According to B2GP-PLYP-D3(BJ)//ωB97X-D3(BJ), the gas-phase ion-pair formation e⁻ + HfCp(NMe2)3 → HfCp(NMe2)2⁺ + NMe2⁻ + e⁻ (remark: not checked against measurements) has an E_th (thermochemical, 0 K) of 8.69 eV.
According to ωB97X-D3(BJ), the transition state of the gas-phase ligand exchange IrF6 + Al(CH3)3 → Ir(CH3)F5 + Al(CH3)2F (quartet path, step 2 of 2) has an imaginary frequency magnitude of 200 1/cm, a F–Al bond length (additional bond between the reactants) of 1.88 angstrom, a Mayer bond index of the additional F–Al bond joining the two reactants of 0.49, a Hirshfeld partial charge summed over the first reactant's atoms of -0.24 e and a net spin population on the first reactant fragment of 2.28.
According to DFT (r2SCAN), a boron atom occupying a gallium lattice site (B_Ga) in alpha-GaN has a r_min(B–N), charge state q = 0 of 1.65 angstrom and an off-centre displacement of the B atom at charge 0 of 0.01 angstrom.
At the HSE06 on r²SCAN+rVV10 geometries level, RP-phase Ca2TiO4 ((001) layer biaxially strained by +2%, P42/ncm space group) (remark: not checked against measurements) shows a calculated electronic band gap of 3.7 eV.
According to r²SCAN+rVV10//rev-vdW-DF2, the elementary step RhO(CH2CHCH2)* + * → RhO* + CH2CHCH2* on Rh(111) (remark: the same calculation in rev-vdW-DF2 missed its lab check; the slab's lower magnetic state isn't used) has an activation barrier relative to the adsorbed reactant of 0.68 eV.
According to transition-state theory on rev-vdW-DF2//r²SCAN+rVV10, the reaction Hf(NMe2)4 → Hf(NMe2)3* + NMe2* (Hf(NMe2)4 = tetrakis(dimethylamido)hafnium) at a full inhibitor layer of HCOOH (bound by HCOOH → CHO2* + ½ H2; 7.6 per nm²), less one molecule per cell, on clean Ru(0001) (surface cell area 1.57 nm², p = 10 Pa) (remark: not checked against measurements; the inhibitors move aside, over an unknown barrier; the product can fall back, so it assumes a further step that takes 1 s; with estimated vibrations) has a log10(net TOF / s⁻¹) at 150 °C, without competing reactions of -12.5, a log10(net TOF / s⁻¹) at 250 °C, without competing reactions of -13.4 and a log10(net TOF / s⁻¹) at 350 °C, without competing reactions of -14.4.
According to r²SCAN+rVV10, pseudomorphic nickel on molybdenum (110) (remark: this method missed its lab check on wetting) has an incremental formation energy per atom of layer 1 vs. unstrained bulk metal (negative values indicate wetting) of -0.14 eV, a ΔE_f (ML 2) per atom vs. unstrained bulk metal of 0.42 eV, a ΔE_f (ML 3) per atom vs. unstrained bulk metal of 0.38 eV, a change in surface energy on adding the first monolayer, relative to the bulk metal of -0.31 J/m², a −E_ads per atom for the first monolayer, relative to free atoms (positive = bound) of 4.98 eV and an energy cost per atom of placing the first monolayer in the second layer, with the substrate's top layer above it of 0.68 eV.
At the B2GP-PLYP-D3(BJ)//ωB97X-D3(BJ) level, the gas-phase dissociative ionization e⁻ + hmds → (CH3)3SiN + SiMe3⁺ + 2 e⁻ (parent molecule: bis(trimethylsilyl)aminyl radical) (remark: not checked against measurements) shows an E_th (thermochemical, 0 K) of 10.54 eV.
According to r²SCAN+rVV10, wurtzite GaN with Gd on 33.3% of the cation sites (stress-free, one quasi-random Ga32Gd16N48 cell) has an effective coordination of Ga atoms of 3.9, a mean bond distance of Ga to its bonded neighbours of 1.975 angstrom, an effective coordination of Gd atoms of 4.0, a mean bond distance of Gd to its bonded neighbours of 2.262 angstrom, an effective coordination of N atoms of 3.5 and a mean bond distance of N to its bonded neighbours of 2.022 angstrom.
At the hybrid DFT (HSE06) level, O-deficient site (V_O) with added Cl close to the a-Al2O3/a-InGaZnO4 interface (6.4 Å into the a-InGaZnO4 from interface 1) (remark: one site in one model; includes a wider rearrangement of the stack; not checked against measurements) shows an energy released on binding a free Cl atom, with the defect in charge state +1 both before and after of 3.09 eV.
According to r²SCAN+rVV10, the reaction AcOH → OAc* + H* (by O-H scission, opening one of the surface's Si-N bonds; AcOH = acetic acid) on β-Si3N4(0001) surface terminated with 6.0 OH nm⁻² and 6.0 NH nm⁻² (slab cell with a surface area of 1.50 nm²) (remark: this method missed its lab check on barriers; a higher saddle may lie on the way; a lower path may exist; the slab has a lower form) has an activation barrier relative to the adsorbed state of 1.84 eV and an apparent barrier (transition state vs. separated reactants) of 1.02 eV.
According to DFT (r2SCAN), an In atom (neighbours O at 2.10, 2.11, 2.14 and 2.15 Å; H at 1.86 Å; nearest metal Zn at 3.03 Å; 1.86 Å from the defect) at interstitial H (charge -1; as H on metal; nearest metals In at 1.9 Å, In at 2.3 Å, Ga at 3.2 Å, In at 3.2 Å and In at 3.3 Å) in amorphous InGaZnO4 with a low mass density of 5.53 g cm⁻³ (remark: not checked against measurements; a learned potential made the glass; usually not the lowest form at this charge; without the cell's charged background, about 0.2 eV higher per unit of positive charge; with the core hole its sign may differ) has a ΔE_B(In 1s, initial state) with respect to the pristine-film In average of -0.54 eV and an initial-state ΔBE(In 1s) vs. the same atom without the defect of -0.27 eV.
At the HSE06 on r²SCAN geometries level, an O atom (bonded to 1 In, 1 Ga and 2 Zn; 2.38 Å from the defect) at interstitial H (charge -1; as H on metal; nearest metals Zn at 1.8 Å, In at 1.9 Å, Ga at 2.9 Å, Zn at 3.1 Å and In at 3.1 Å) in amorphous In-Ga-Zn oxide (In:Ga:Zn = 3:2:1) (remark: such values missed their lab check; a learned potential made the glass; usually not the lowest form at this charge) shows a ¹⁷O quadrupole coupling C_Q (eQV_zz/h) of -3.06 MHz.
According to PBE0-D3(BJ)/SMD//B3LYP-D4, the aqueous cleavage of the Si-O bond of Si(OH)-O at a corner of the cage Si4O6, whose other corners bear H (a cluster model of SiO2) by F⁻ (microsolvated by 3 extra waters, 1 mol/L etchant, associative route) (remark: this method missed its lab check) has a G(reactant complex) − G(separated reactants) at 25 °C of 8.4 kJ mol⁻¹, a free energy of the Si–F bond-forming transition state TS1 relative to the isolated reactants at 25 °C of 38.1 kJ mol⁻¹, a relative Gibbs energy of the intermediate adduct (25 °C, separated reactants taken as zero) of 3.3 kJ mol⁻¹, a ΔG(isolated reactants → transition state 2) for cleavage of the Si–O bond at 25 °C of 8.2 kJ mol⁻¹ and a Gibbs free energy change from the separated reactants to the product complex at 25 °C of -54.8 kJ mol⁻¹.
At the hybrid DFT (HSE06) level, an O atom (bonded to 2 Al at 1.78 to 1.94 Å, 1 Zn at 1.99 Å and 1 Ga at 2.29 Å; 0.5 Å into the amorphous Al2O3 from the interface) in a stack of amorphous Al2O3 film on amorphous InGa3Zn2O8 (remark: one small model of the interface) shows a ground-state intrinsic atomic orbital (IAO) charge on the oxygen atom of -0.95 e.
According to RPBE-D3//r²SCAN+rVV10, NiCp2 adsorbed on amorphous SiO2 with 4.1 OH per nm² (0.69 intact molecules per nm²) (remark: the same calculation in r2SCAN+rVV10 missed its lab check; one small patch, and a learned potential made the glass; the surface is metastable, as it has a lower form) has an E_slab+ads − E_slab − E_ads,free of -0.84 eV.
At the HSE06 (partly with r²SCAN force constants) + T-matrix and Boltzmann transport level, an yttrium atom occupying a gallium lattice site (Y_Ga) in zincblende GaP [F-43m, no. 216] (electrically neutral) (remark: the same calculation in r2SCAN missed its lab check; from a small supercell, whose images affect the defect strongly) shows a κ_ph (T = 300 K, n_def = 1 × 10¹⁷ cm⁻³) of 111 W/(m K), a lattice thermal conductivity κ_L (300 K, 1e18 defects/cm³) of 98.2 W/(m K), a lattice thermal conductivity at 300 K for a defect concentration of 1 × 10¹⁹ cm⁻³ of 67.9 W/(m K), a 300 K lattice thermal conductivity at a defect density of 1E20 cm-3 of 35.5 W/(m K) and a 300 K lattice thermal conductivity at a defect density of 1E21 cm-3 of 15.0 W/(m K).
At the r²SCAN+rVV10 level, the reaction In(acac)2* + F* → In vacancy + InF(acac)2(g) at a top In atom (originally bonded to 3 O and 3 F) on fluorinated bixbyite In2O3(111) with 3.4 F/nm² (A = 1.78 nm² per surface cell) (remark: not checked against measurements; a state may be metastable) shows an energy to desorb the etch product of 5.40 eV.
At the LAK + Landauer transport level, the (1 0 -1)/(-3 3 -2) asymmetric GB (θ = 83°) of WSi2 (C11b) (remark: the same calculation in r2SCAN missed its lab check on pure metals' clean boundaries; sensitive to the cell, as the crystal has few channels) shows a resistance–area product (RA) of 31.5 fΩ m², a 1 − T̄ for electrons incident from the (1 0 -1) grain (T̄ = mean transmission probability) of 81.6 %, a 1 − T̄ for electrons incident from the (-3 3 -2) grain (T̄ = mean transmission probability) of 80.9 % and an area-normalized Landauer conductance of 0.02578 ×10¹⁵ S/m².
According to G₀W₀@r²SCAN + r²SCAN+rVV10 relaxation energies, a palladium atom occupying a boron lattice site (Pd_B) in h-BN [P6_3/mmc, no. 194] (remark: less sure for a partly filled d or f shell; an unsure finite-size correction; the host's gap may be too narrow; not converged with the cell's size; not checked against measurements) has a (2-/3-) defect level above the top of the valence band of 5.46 eV.
At the r²SCAN molecular dynamics level, a lattice O atom given an initial recoil energy in Al2O3 (corundum structure, PKA coordinated by 4 Al, 190-atom supercell at 0 K, recoil direction [-0.2 -0.8 1 -0.17], 61° from the direction to a bonded neighbor, impact parameter 0.9 Å with the Al atom 3.1 Å ahead) (remark: this method missed its lab check in oxides; from the kinematics of one head-on collision with a free atom) shows an E_min of H ions to transfer E_d (any surviving defect) of 106 eV, an E_min of He ions to transfer E_d (any surviving defect) of 37.0 eV, an E_min of B ions to transfer E_d (any surviving defect) of 24.6 eV, an E_min of F ions to transfer E_d (any surviving defect) of 23.9 eV, an E_min of Ar ions to transfer E_d (any surviving defect) of 29.0 eV and an E_min of As ions to transfer E_d (any surviving defect) of 40.9 eV.
According to ωB97M-V/SMD//B3LYP-D4, the Si–H bond-breaking reaction of the model silicon cluster SiH(SiH3)2-H with HF2⁻ in water (microsolvated by 6 extra waters, 1 mol/L etchant, associative route) (remark: this method missed its lab check; the change with temperature is unreliable) has an activation free energy at 80 °C (largest rise from the reactants or any earlier minimum) of 93.0 kJ mol⁻¹ and a log10(k_Eyring/s⁻¹) per bond at 80 °C with 1 mol/L etchant of -0.9.
According to DFT (r2SCAN), the Σ67 (337)[1-10] symmetric tilt grain boundary in rock-salt HfN (remark: not checked against measurements) has an energy per unit area to cleave the defect-free crystal along the boundary planes of 4.75 J/m².
At the RPBE//rev-vdW-DF2 level, the reaction SiHI3* → SiHI2* + I* on Si-terminated NbSi2(10-12) (remark: an adsorbate has partly split; the barrier may be too low, as DFT didn't follow the whole path) shows an activation barrier relative to the adsorbed reactant of 0.12 eV.